Calculated properties

Q: What does rev-vdW-DF2 give for Co/Si-terminated CoSi(100) with O at the transition state for inward diffusion (between the most favorable site in the first 2.15 Å below the surface and the most favorable one 2.15–4.3 Å down, 1.3 O atoms/nm²)?
A: The vertical position of O above the clean surface's outermost atoms is -2.28 Å, the O–Si NN distance is 1.69 Å, the O–Co NN distance is 1.83 Å and the net Bader charge of O is -1.47 e.